Bi<sub>2</sub>Hf<sub>3</sub>Sb (space group Cmcm, No. 63); HSE06 with spin-orbit coupling; SOC-induced band gap narrowing (HSE06): 0.00 eV; band gap calculated using HSE06 without spin–orbit coupling: 0.00 eV
BiMg<sub>2</sub>N (space group Imma, No. 74); HSE06 with spin-orbit coupling; SOC-induced band gap narrowing (HSE06): 0.00 eV
cubic Al8As7Bi (space group F-43m); HSE06 with spin-orbit coupling; SOC-induced band gap narrowing (HSE06): 0.35 eV
Te<sub>2</sub>Se (space group P6<sub>3</sub>mc, No. 186); HSE06 with spin-orbit coupling; SOC-induced band gap narrowing (HSE06): 0.54 eV; band gap calculated using HSE06 without spin–orbit coupling: 0.54 eV
Sn<sub>2</sub>AgAs<sub>3</sub> (space group Cc, No. 9); HSE06 with spin-orbit coupling; SOC-induced band gap narrowing (HSE06): 0.00 eV
AgBaLiAs<sub>2</sub> (space group I-4m2, No. 119); HSE06 with spin-orbit coupling; SOC-induced band gap narrowing (HSE06): 0.00 eV
Cu<sub>3</sub>SbTe<sub>4</sub> (space group I-42m, No. 121); HSE06 with spin-orbit coupling; SOC-induced band gap narrowing (HSE06): 0.00 eV
TaZrSb (space group Pnma, No. 62); HSE06 with spin-orbit coupling; SOC-induced band gap narrowing (HSE06): 0.00 eV
InMgY (space group P-62m, No. 189); HSE06 with spin-orbit coupling; SOC-induced band gap narrowing (HSE06): 0.00 eV